* TiMo₃CN₃ [P3m1]: r2SCAN unit-cell edge length a 2.880 Å, c 22.46 Å
* SnSiO₄ [Pmn2₁]: PBE unit-cell edge length a 2.987 Å, unit-cell edge length b 9.188 Å, c 4.475 Å, density ρ 5.700 g/cc, average nearest-neighbor distance ⟨dNN⟩ 1.875 Å, mean nearest-neighbour (NN) distance of silicon for a coordination number of 6 1.855 Å
* beta-cobalt: PBE (remark: doubtful) unit-cell edge length a 3.449 Å, density ρ 9.541 g/cc, average nearest-neighbor distance ⟨dNN⟩ 2.439 Å, min. internuclear distance 2.439 Å [experimental value: a = 3.552 Å (β, fcc, 298 K), density 8.8 g/cm³ (fcc, 298 K)]
* Li₂FCl [P3m1]: PBE unit-cell edge length a 3.555 Å, c 5.682 Å, density ρ 1.825 g/cc, average nearest-neighbor distance ⟨dNN⟩ 2.010 Å, min. internuclear distance 1.832 Å
* Ga₄Se₃S [P3m1], ε_biaxial = -2.4%, strain plane (0001): PBE+D3(BJ) unit-cell edge length a 3.639 Å, c 16.01 Å
* anatase-type zirconia: r2SCAN unit-cell edge length a 4.014 Å, c 10.70 Å
* LaCu₂In, film, in (110) orientation,, slab thickness of about 7 Å: PBEsol unit-cell edge length a 4.791 Å, unit-cell edge length b 6.775 Å, average nearest-neighbor distance ⟨dNN⟩ 2.776 Å, separation of the outermost nuclei along the surface normal 4.971 Å
* Ba₂MnO₃ [C2/c], Cr substitutional on Mn (CrMn), substitution level 1/4: PBE (remark: not the ground state) unit-cell edge length a 5.823 Å, unit-cell edge length b 11.61 Å, c 12.82 Å, mean distance between the dopant and its 4 nearest neighbours 2.013 Å, volume change per atom -0.897 %
* Ni₂In₃, film, in (0001) orientation,, slab thickness of about 10 Å: LDA unit-cell edge length a 4.303 Å, average nearest-neighbor distance ⟨dNN⟩ 2.591 Å, separation of the outermost nuclei along the surface normal 8.833 Å
* GeSi₂ [P3m1], P substitutional on Ge (PGe) (site 1 of 4), substitution level 1/12: LDA unit-cell edge length a 3.862 Å, c 18.87 Å, mean distance between the dopant and its 4 nearest neighbours 2.321 Å, volume change per atom -0.818 %
* WMoSe4 [P-6m2], P substituting for Se (next to 3 W), 1 in 16: r²SCAN+D3(BJ) unit-cell edge length a 3.306 Å, c 12.84 Å, mean distance between the dopant and its 3 nearest neighbours 2.399 Å, volume change per atom -1.226 %
* calcite-type zinc carbonate, Ga substitutional on Zn (GaZn), substitution level 1/8: PBEsol unit-cell edge length a 4.672 Å, c 15.02 Å, mean distance between the dopant and its 6 nearest neighbours 2.149 Å, volume change per atom 1.225 %